DFT results

When the (H_i–Vac_Ge) defect complex in hexagonal germanium(IV) oxide (charge -1, C1 symmetry, local vibrational mode: the 4th highest of 5, in a phonon gap) is calculated with r2SCAN meta-GGA (remark: its lab check passed, but had no case like this), the mode frequency (harmonic) is 660 cm^-1, the harmonic vibrational frequency with ¹⁸O substituted for ¹⁶O at the defect O atom is 639 cm^-1 and the harmonic vibrational frequency with one ¹⁶O atom 1.47 Å from the defect's O replaced by ¹⁸O is 653 cm^-1. When Sr on Zr's site in monoclinic ZrO2 (space group P21/c) (charge -1, spin 1/2, about C1 symmetry, nucleus: Sr with 7 O at 2.29 to 2.49 Å, part of the defect, 2.38 Å from the atom with the most spin) is calculated with PBEsol on HSE06 geometries (remark: this charge is never the stable one; the sign means little, as η is near 1), the ⁸⁷Sr quadrupolar coupling constant C_Q is 68.0 MHz. When NH2NH on Cp-precovered Rh(111) (1.3 Cp/nm²) (slab cell with a surface area of 1.57 nm²) is calculated with optB88-vdW//rev-vdW-DF2 (remark: the same calculation in rev-vdW-DF2 missed its lab check on clean surfaces; the clean surface's cell may differ in width), the shift in adsorption energy vs. the clean surface (positive if weaker) is 0.22 eV. We ran r2SCAN meta-GGA on a Ga atom (with a share of the trapped electrons; neighbours O at 1.85, 1.93 and 1.98 Å; nearest metal Ga at 2.55 Å; 1.46 Å from the defect) at an O vacancy (charge 0; the missing O was bonded to 2 Ga and 1 Zn; nearest metals Ga at 1.3 Å, Ga at 1.5 Å, Zn at 3.1 Å, Ga at 3.9 Å and In at 3.9 Å) in amorphous InGaZnO4 with a low mass density of 5.24 g cm⁻³ (remark: not checked against measurements; a learned potential made the glass; with the core hole its sign may differ) and found that its initial-state Ga 1s binding energy relative to the average for gallium in the defect-free film is -0.09 eV and its initial-state Ga 1s core-level binding energy shift relative to the same atom in the defect-free structure is 0.30 eV. We ran HSE06 hybrid DFT on the (F_i–Nb_Hf) defect complex in m-hafnium(IV) oxide (charge -1, spin 1/2, about C1 symmetry, nucleus: Hf with 7 O at 2.04 to 2.26 Å, 3.44 Å from the atom with the most spin) (remark: hardly checked against measurements for such a metal; the isotropic part lacks core polarization) and found that its A_iso(¹⁷⁷Hf) is 13.1 MHz and its ¹⁷⁷Hf dipolar HFC A_dip (A∥ = A_iso + 2A_dip) is -0.32 MHz. We ran HSE06 hybrid DFT on the (Zn_Al–Y_Al) defect complex in sapphire (aluminum(III) oxide) (ground-state configuration in each charge state) (remark: the supercell may bias an open shell's anisotropy; its two charges lie on unlike sites or axes; not checked against measurements) and found that its Fermi level above E_V at which the stable charge state changes between 0 and -1, for a hydrostatic volume change of -1.5% is 1.311 eV, its Fermi level above E_V at which the stable charge state changes between 0 and -1, for a hydrostatic volume change of +1.5% is 1.232 eV, its CTL (0/-1) referenced to the valence band edge, -2% in-plane biaxial strain on (001) is 1.247 eV, its CTL (0/-1) referenced to the valence band edge, +2% in-plane biaxial strain on (001) is 1.106 eV, its (0/-1) charge transition level above the VBM at -1% strain under uniaxial stress along [100], most favorable defect orientation is 1.272 eV and its (0/-1) charge transition level above the VBM at +1% strain under uniaxial stress along [100], most favorable defect orientation is 1.255 eV. When a C atom (bonded to 3 C and N; C-C 1.52 to 1.53 Å, C-N 1.53 Å) of intact adsorbed SiH2(NHtBu)2 on bare NiSi(010), in the setting Pnma, whose b is the shortest axis (coverage 0.44 per nm²) is calculated with r²SCAN ΔSCF on r²SCAN+rVV10 geometries (remark: not checked against measurements; the thin slab distorts; the surface is metastable, as it has a lower form), the core-level C 1s binding-energy shift (relative to C bonded to N and 3 C in gaseous SiH2(NHtBu)2, after adding the adsorbate-free surface's work function) is -0.05 eV, the initial-state part of the C 1s shift (relative to C bonded to N and 3 C in gaseous SiH2(NHtBu)2, after adding the adsorbate-free surface's work function) is 1.79 eV and the final-state (screening) part of the C 1s shift (relative to C bonded to N and 3 C in gaseous SiH2(NHtBu)2, after adding the adsorbate-free surface's work function) is -1.84 eV. We ran r2SCAN meta-GGA on vacancy-assisted nickel migration in rhodium monosilicide (RhSi) (space group Pnma, #62) (Si sublattice, paired with V_Si, lattice parameters b < a < c, rich limits at the elemental references or the onset of spontaneous vacancy formation, other compounds not considered) (remark: this method missed its lab check; diffusion in real samples may be far faster) and found that its Rh-rich activation energy for diffusion via equilibrium vacancies is 1.74 eV and its Si-rich activation energy for diffusion via equilibrium vacancies is 3.43 eV. When Si(CH2Cl)(CH3)2–OSiH3 in aqueous solution (prior to attack on the bond marked by the dash) is calculated with ωB97M-V/SMD//B3LYP-D4, the Wiberg bond order (WBO) of the silicon–oxygen bond to the leaving group is 0.73, the partial charge on the central Si from IAO population analysis is 1.59 e, the IAO atomic charge on the departing O atom is -1.00 e, the energy of the highest occupied molecular orbital is -9.965 eV and the lowest unoccupied MO energy (orbital may be spatially diffuse) is 0.876 eV. When the etch step (*Ge)GeF3 + HCl(g) → *GeH + GeClF3(g) (HCl breaking the last Ge-Ge back bond; once the site has reacted with 2 F2) on F-terminated Ge(100)-(2×1) (one F per dimer atom) (A_cell = 1.28 nm²) is calculated with r²SCAN+rVV10 (remark: this method missed its lab check on barriers; a better way to the gas may need less; other bonds change too), the effective barrier (largest energy rise from an earlier to a later state along the pathway, including desorption) is 1.80 eV. When one impact of a neutral 50 eV Ne atom on bare silicon (100) with p(2×2) dimer buckling (normal impact on a slab at 0 K, aimed 0.1 Å away from the topmost Si, with a top Si atom 0.10 Å off the incident axis and another Si, 1.4 Å deep, 1.82 Å off it, signed depth from the topmost host atom, negative outward) is calculated with r²SCAN molecular dynamics (remark: the pseudopotentials make the closest collision's repulsion too low; one trajectory, not a mean), the slab kinetic energy at 0.6 fs is 0.00 eV, the slab kinetic energy at 3.6 fs is 0.00 eV, the slab kinetic energy at 6.6 fs is 0.01 eV, the slab kinetic energy at 9.6 fs is 0.28 eV, the slab kinetic energy at 13.3 fs is 16.54 eV and the slab kinetic energy at 16.6 fs is 42.07 eV. When the R3m phase of InGaZnO4 with boron impurities occupying 6.25% of the zinc lattice sites (7.7×10²⁰ per cm³) (crystalline, Ga and Zn in distinct layers, ordered neutral dopants, lattice constants fixed at pristine r2SCAN values, dopant site symmetry m, SOC neglected) is calculated with LAK on r²SCAN geometries (remark: not checked against measurements), the calculated energy gap of the pure host crystal is 1.978 eV. When the gas-phase conversion of SiHCl2OCH3 to SiHCl(OCH3)2 via protonolysis by CH3OH with release of HCl is calculated with transition-state theory with Eckart tunneling on ωB97M-V//ωB97X-D3(BJ) (remark: this method missed its lab check on rates; part of the path wasn't followed, so the barrier may be higher), the log10(k_∞/k_coll) at 100 °C is -12.2, the log10(k_∞/k_coll) at 200 °C is -10.8, the log10(k_∞/k_coll) at 300 °C is -9.9 and the log10(k_∞/k_coll) at 400 °C is -9.2. When SiCl4* on Si-terminated tetragonal MoSi2(112) with I* preadsorbed at 5.6 nm⁻² (slab cell with a surface area of 1.24 nm²) is calculated with rev-vdW-DF2 (remark: the surface itself rearranges), the Bader net charge Q_ads is -0.02 e, the ΔΦ (after minus before adsorption) is -0.01 eV and the harmonic ν_max of the adsorbate is 593 cm^-1. When the etch step (*C)3Si• + HCl(g) → (*C)3SiCl + H(g) (the dangling bond taking Cl from HCl) on 4H-SiC(0001) with a monolayer of H (one on each outermost Si atom) (A_cell = 0.98 nm²) is calculated with transition-state theory on HSE06-D3(BJ)//r²SCAN+rVV10 with a ωB97M-V cluster correction (remark: r2SCAN+rVV10 missed its lab check on barriers; on the hexagonally stacked one of this polytype's two terraces; semilocal DFT tends to lower or remove radicals' barriers), the log10 reaction rate (s⁻¹ per free site, from gas, 1 Torr, 25 °C) is -1.4, the log10 reaction rate (s⁻¹ per free site, from gas, 1 Torr, 250 °C) is 0.6, the log10 reaction rate (s⁻¹ per free site, from gas, 1 Torr, 600 °C) is 1.9 and the log₁₀ of the surface reaction rate constant k (s⁻¹) from the adsorbed state at 25 °C is 5.4. When F diffusion into the Si-terminated ZrSi2(021) surface (cell axes with c < a < b, adsorbed F at 4.9 nm⁻² (3/cell), least-bound atom only, rest left on the surface, inward from its best surface site to its best site in the top 2.58 Å) is calculated with rev-vdW-DF2 (remark: not checked against measurements; the saddle leads to a state with another adatom moved), the overall barrier height excluding zero-point energy is 3.49 eV, the ZPE correction to the activation energy is 0 eV and the pre-exponential factor at 300 °C is 1.3e+12 s⁻¹.